Mn2Zr (Fd-3m) by PBEsol+SOC -> magnetic moment 0.53 μB per atom
Cu2MgGeS2Se2 (C2) by MACE-MPA-0 (machine-learned potential) -> shear modulus (Hill average) 21.65 GPa, Young's modulus (Hill average) 58.15 GPa, Poisson's ratio (Hill average) 0.343, longitudinal speed of sound in a polycrystal 4.585 km/s, transverse speed of sound in a polycrystal 2.243 km/s, elastic Debye temperature 269.7 K
Zn2PbO3 (Immm) by r²SCAN -> electron effective mass 0.86 electron masses
PtNi6Ge4 (P3m1) by GGA-PBEsol -> lattice constant a 3.960 Å, lattice constant c 10.47 Å, density 9.785 g/cm³, mean distance to the nearest neighbour 2.370 Å